Computed values

DFT (r2SCAN) predicts that Ba3MoO6 (C2/m) (-0.75% biaxial strain in the (001) plane) has a volume per atom of 16.8 Å³ per atom.
r2SCAN+D4 gives KH₂N (P2₁/m) an ε_∞ (isotropic average) of 2.558 and an isotropically averaged refractive index n(λ → ∞) of 1.599.
DFT (r2SCAN) gives In4NAs2P (P3m1) an E_f of -0.14 eV atom⁻¹.
DFT (PBEsol) predicts that Ta₂TiRh₉ (P-3m1) has a C33 of 553.2 GPa, a C44 of 146.2 GPa, a ν_VRH of 0.257, a v_L (polycrystal) of 6.170 km/s, a speed of sound (shear waves, polycrystal) of 3.527 km/s and a Debye temperature derived from elastic moduli of 483.4 K.
PET-OMat-S (machine-learned potential) predicts that CaCu₂Zn₂B (P4/mmm) has a Voigt–Reuss–Hill shear modulus of 43.09 GPa, a Hill-averaged Young's modulus of 110.8 GPa, a C11 of 191.5 GPa, a C12 of 29.40 GPa, a C13 of 48.02 GPa and a C33 of 142.9 GPa.
Experiment gives unstrained Al2O3 (α, R-3c) a band gap of 8.8 eV (direct). M05-2X predicts that θ-Al₂O₃ (uniaxial strain ∥ [010]: -0.5%) has a theoretical E_g^dir of 10.59 eV.
DFT (LDA) predicts that CaMn2NAs (Cmcm) (remark: not the ground state; doubtful: it includes the strain energy of another functional's geometry) has an E_f of -0.81 eV atom⁻¹.
optPBE-vdW predicts that KNaBa₂Br₆ (R3) ((0001) plane strained biaxially by +1.5%) has a volume per atom of 40.2 Å³ per atom.
hybrid DFT (HSE06) gives Na₂HgTe₂ (P2₁/m) a theoretical band gap of 0.00 eV.
OFR2 predicts that alpha-SrSiO3 (C2/c) has a theoretical band gap of 4.69 eV.
hybrid DFT (HSE06) gives BeCd3Se2Te2 (Pmm2) a theoretical band gap of 1.56 eV.
HSE12s predicts that MgGdSc₂Pt₂ (C2/m) has a theoretical band gap of 0.00 eV.